Simulation summary

Calculations on rhombohedral Zr$_{3}$ON in R32, #155 with MS-B86bl yield an electronic DOS in a window of about ±0.2 eV centered on the Fermi energy of 0.420 states/eV per atom.
With PET-OMat-S (machine-learned potential), we obtain for Rb2InBiIBr5 in P1 a B$_{0}$ of 12 GPa.
Calculations on tetragonal AuCs$_{3}$Cl$_{2}$ in I4/mmm, #139 with DFT (r2SCAN) yield an average electron effective mass of 0.47 m_e.
Calculations on TaAu in Pmmn with DFT (r2SCAN) yield a theoretical energy gap of 0.00 eV.
With DFT-PBEsol, we obtain for YScInN3 in P3m1 (-2.25% biaxial strain in the (10-10) plane) (remark: without LO-TO splitting) a maximum zone-center phonon frequency (no LO-TO splitting) of 609 1/cm.
Calculations on monoclinic PbGe$_{2}$Br$_{6}$ in C2/m, #12 with GW (G0W0@HSE06) yield a theoretical minimum vertical band gap of 3.630 eV.
With DFT (r2SCAN), we obtain for YScAu2O6 in P2/m a lowest zone-center optical phonon frequency (negative if imaginary) of 53.76 1/cm.
With DFT-PBEsol, we obtain for tetragonal Cr$_{2}$Sr$_{3}$O$_{6}$ in I4/mmm, #139 a B$_{0}$ of 120 GPa.
Calculations on tetragonal GaCu$_{6}$Hf in P4/mmm, #123 (constrained to the HfRh$_{6}$Ga lattice) with hybrid DFT (HSE06) yield a theoretical energy gap of 0.00 eV.
With vdW-DF-cx, we obtain for HfTiAu in P4/nmm an electronic DOS in a window of about ±0.2 eV centered on the Fermi energy of 0.440 states/eV per atom.
Calculations on Ta2NbGe6 in C222 with DFT (LDA) yield a mean atomic volume of 15.5 Å^3/atom.
With DFT (r2SCAN), we obtain for orthorhombic GaIrS in Pmn2$_{1}$, #31 (remark: without LO-TO splitting) a maximum zone-center phonon frequency (no LO-TO splitting) of 419 1/cm.
Calculations on monoclinic aluminum tantalate (AlTaO$_{4}$) in P2/c, #13 with DFT (r2SCAN) yield a lowest zone-center optical phonon frequency (negative if imaginary) of 122.4 1/cm, a one-third of the trace of the high-frequency dielectric tensor of 4.248 and a polarization-averaged long-wavelength refractive index of 2.061.
With hybrid DFT (HSE06), we obtain for cubic SnNi$_{2}$O$_{4}$ in Fd$\bar{3}$m, #227 (constrained to the Ni$_{2}$GeO$_{4}$ lattice) a magnetization M of 0.57 μB/atom.
With DFT (r2SCAN), we obtain for Na3H2F in I4/mmm a unit-cell edge length a of 3.330 Å, a unit-cell edge length c of 14.14 Å, a density of 1.905 g/cm3, an average distance from each atom to its closest neighbor of 2.332 Å and an average distance from Na to its 6 nearest neighbors of 2.356 Å.
Calculations on tetragonal In$_{3}$HgBa in I$\bar{4}$m2, #119 with HISS yield a B$_{0}$ of 40 GPa.
With HISS, we obtain for AgGa2AsS2 in I-4m2 a mean atomic volume of 21.9 Å^3/atom.
With optB86b-vdW, we obtain for rhombohedral ordered In$_{0.6}$Ga$_{0.2}$Al$_{0.2}$Sb in R3m, #160 (+3% [0001]/[1$\bar{1}$00] shear strain) a theoretical energy gap of 0.00 eV.
Calculations on cubic Nb$_{2}$HfO$_{7}$ in Pa$\bar{3}$, #205 (pressure: 6 GPa) with TPSSh yield a theoretical energy gap of 5.20 eV.
Calculations on monoclinic Pb$_{4}$CaSe$_{3}$S$_{2}$ in Cm, #8 with DFT (r2SCAN) yield a max. Γ phonon freq. (computed cell) of 205.0 1/cm and an energy of mixing ΔE$_{mix}$ (reference states: CaPb$_{4}$S$_{5}$ and CaPb$_{4}$Se$_{5}$, both in space group I4/m) of 7.012 meV per atom.
Calculations on orthorhombic Ga$_{3}$NiLa$_{2}$ in Pmm2, #25 with r2SCAN+rVV10 yield a mean atomic volume of 22.3 Å^3/atom.
Calculations on hexagonal Sn$_{3}$Ag$_{2}$Ba in P6/mmm, #191 with DFT (r2SCAN) yield a formation energy of -0.28 eV/atom.
Calculations on Li4GaBr5 in I4/m with DFT (r2SCAN) yield an average electron effective mass of 0.39 m_e.
With r2SCAN+rVV10+SOC, we obtain for monoclinic Pb$_{3}$MgS$_{4}$ in C2/m, #12 a hole conductivity effective mass (directional harmonic mean) of 0.214 m_e.
With DFT-PBEsol, we obtain for tetragonal InAgAu$_{2}$ in P4/mmm, #123 a B$_{0}$ of 126 GPa.
Calculations on tetragonal BiY$_{2}$O$_{2}$ in I4/mmm, #139 (+3% [100] uniaxial strain) with HISS yield a theoretical energy gap of 0.00 eV. In experiments on unstrained BiY2O2 (I4/mmm), the band gap is 0 eV (a metal, no gap).
Calculations on rhombohedral AuBa in R$\bar{3}$m, #166 with DFT-PBEsol yield a second-order elastic constant C$_{44}$ of 4.25 GPa, an ab-plane unscreened plasma frequency of 2.715 eV, an orientation-averaged ρλ product of 34.06 10⁻¹⁶ Ω m², a ρ$_{0λ}$ within the basal plane of 34.98 10⁻¹⁶ Ω m², a ρ$_{0}$ × λ (∥ c) of 32.36 10⁻¹⁶ Ω m² and a ν$_{H}$ of 0.334.
With PET-OMat-S (machine-learned potential), we obtain for orthorhombic PbGe$_{7}$ in Pmm2, #25 (remark: metallic, and in good metals electrons carry most of the heat; the lattice part leaves out scattering by electrons, so may be too high) a lowest zone-center optical phonon frequency (negative if imaginary) of 39.67 1/cm, a direction-averaged lattice contribution to the thermal conductivity at room temperature of 11.31 W/(m·K) and a mean κ$_{lat}$ of the monoisotopic crystal at room temperature of 11.85 W/(m·K).
With DFT-PBEsol, we obtain for tetragonal SnIrSr in P4/nmm, #129 a second-order elastic constant C$_{33}$ of 75.66 GPa, a second-order elastic constant C$_{44}$ of 23.32 GPa, a direction-averaged Drude plasma frequency of 3.191 eV, an ab-plane unscreened plasma frequency of 3.258 eV, a bare c-axis plasma frequency ω$_{p}$,c of 3.052 eV and an orientation-averaged ρλ product of 21.00 10⁻¹⁶ Ω m².
Calculations on tetragonal SrGeN$_{2}$ in I$\bar{4}$2d, #122 with DFT (r2SCAN) yield a theoretical energy gap of 3.23 eV.
Calculations on orthorhombic ordered Mg$_{0.25}$Zn$_{0.75}$S$_{0.5}$Te$_{0.5}$ in Amm2, #38 with DFT-PBEsol yield a B$_{0}$ of 55 GPa.
Calculations on tetragonal AlZn$_{2}$V in P4/mmm, #123 (constrained to the NbZn$_{2}$Al lattice) with DFT (r2SCAN) yield an electronic DOS in a window of about ±0.2 eV centered on the Fermi energy of 0.330 states/eV per atom and a Fermi-surface average of v$_{F}$ of 4.535 10⁵ m/s.